First-principles data

r2SCAN meta-GGA gives O at the (221)[1-10] Σ9 STGB of bcc W (boundary loaded with 1.11 solute atoms per nm²) (remark: this method missed its lab check) a ΔE_seg of the lowest-energy segregation site vs. the most stable bulk W site (negative = favourable) of -3.54 eV.